Calculated properties

Compound, Case, Theory, Remark, ¹⁷O QCC (C_Q) [MHz]
low-density a-InGaZnO4 (ρ = 5.53 g/cm³), "O atom (bonded to 1 In and 2 Ga; 2.29 Å from the defect) at an O vacancy holding two H (charge +2; as one H on metal and a hydroxyl; the missing O was bonded to 1 In, 1 Ga and 1 Zn; nearest metals Zn at 1.9 Å, In at 2.1 Å, Ga at 2.7 Å, Zn at 3.4 Å and Zn at 3.4 Å)", HSE06 on r2SCAN geometries, such values missed their lab check; a learned potential made the glass, 5.34